Calculated properties

inverse spinel NiMn2O4 (No. 74) by r2SCAN+U → specific heat capacity at constant volume cV (T = 298 K) 0.571 J/g·K
GaAl2N3 (Cc) by DFT-r2SCAN → upper bound on the polarization switching barrier 1220 meV atom⁻¹, polar double-well depth (upper bound) 169 meV atom⁻¹, upper bound on the ideal switching field 492 MV/cm, total-energy difference E(nonpolar reference) − E(polar) 169 meV atom⁻¹
BaLaGaO4 (P212121) by DFT-r2SCAN (remark: signs depend on the cell's orientation) → electronic contribution to the electro-optic coefficient r52 0.18 pm/V, electronic contribution to the electro-optic coefficient r63 0.18 pm/V, electronic contribution to the electro-optic coefficient r41 0.17 pm/V
Sr3WO6 (No. 12) by DFT-r2SCAN → strongest IR peak position 544 1/cm, IR intensity of the most intense mode 1604 km/mol, IR intensity summed over all modes 10098 km/mol, largest ωLO among the polar modes 723 1/cm
BaYAgSeS2 (Cmcm) by r2SCAN+rVV10 (remark: without LO-TO splitting) → ω_max(Γ) 278 1/cm
beta-GaO(OH), temp. 600 K by DFT-r2SCAN → frequency at which the normalised accumulated lattice thermal conductivity reaches 50% 104 1/cm, frequency at which the normalised accumulated lattice thermal conductivity reaches 90% 321 1/cm
CaZnGeO4 (No. 63) by DFT-r2SCAN → εs 9
Ba3SnS4 (No. 25) by r2SCAN+rVV10 → calculated energy gap of the non-polar reference 1.10 eV
Ca2MgAsP (No. 36) by DFT-r2SCAN → one-dimensional r.m.s. amplitude of vibration of calcium atoms at 298 K 0.104 Å, one-dimensional r.m.s. amplitude of vibration of magnesium atoms at 298 K 0.096 Å, one-dimensional r.m.s. amplitude of vibration of arsenic atoms at 298 K 0.088 Å, one-dimensional r.m.s. amplitude of vibration of phosphorus atoms at 298 K 0.095 Å
BaNb4O11 (P6322), electrons by r2SCAN+SOC → Seebeck coefficient at 900 K and a carrier concentration of 1e+18 cm⁻³ -800 μV K⁻¹, Seebeck coefficient at 900 K and a carrier concentration of 1e+19 cm⁻³ -601 μV K⁻¹, Seebeck coefficient at 900 K and a carrier concentration of 1e+20 cm⁻³ -403 μV K⁻¹, Seebeck coefficient at 900 K and a carrier concentration of 1e+21 cm⁻³ -208 μV K⁻¹
BaSn(PO4)2 (No. 147) by DFT-r2SCAN → εs 10
Fe3F8·2H2O (No. 2) by r2SCAN+U and HSE06 → strongest IR peak position 3647 1/cm, IR intensity of the most intense mode 1787 km/mol, IR intensity summed over all modes 8439 km/mol, largest ωLO among the polar modes 3674 1/cm
K2Mg2Si2O7 (P-31m), at 300 K by DFT-r2SCAN → frequency at which the normalised accumulated lattice thermal conductivity reaches 50% 102 1/cm, frequency at which the normalised accumulated lattice thermal conductivity reaches 90% 362 1/cm
ZnSi64 (No. 215), temp. 600 K by DFT-r2SCAN → median mean free path of heat carriers 100 nm, median phonon group velocity (heat-carrying modes) 4.2 km/s, median lifetime of heat-carrying phonons 19 ps
Ag5BiSe4 (No. 71) by r2SCAN+SOC (remark: The undoped crystal's own electrons and holes change the coefficient by 10 μV/K or more up to 10¹⁹ per cm³ at 300 K, up to 10²⁰ at 600 K and up to 10²⁰ at 900 K, and the second set's often at heavier doping and lower temperature too. Those values, of which some even have their sign reversed, hang on the gap, and on giving electrons and holes the same relaxation time. r2SCAN usually makes a gap too narrow. HSE06 gives these bands a gap of 0.43 eV) → intrinsic S at 300 K -15 μV K⁻¹, intrinsic S at 600 K -6 μV K⁻¹, intrinsic S at 900 K -19 μV K⁻¹
ZnCrTeO6 (No. 163) by DFT-r2SCAN → one-dimensional r.m.s. amplitude of vibration of zinc atoms at 298 K 0.090 Å, one-dimensional r.m.s. amplitude of vibration of chromium atoms at 298 K 0.064 Å, one-dimensional r.m.s. amplitude of vibration of tellurium atoms at 298 K 0.060 Å, one-dimensional r.m.s. amplitude of vibration of oxygen atoms at 298 K 0.075 Å